Computed values

hexagonal Al3Y (P6_3/mmc), Cl substitutional on Al / GGA-PBEsol (remark: not checked against measurements) / E_f − E_f,min for Cl sites, Al-rich limit bounded by zero native defect formation energy 0.02 eV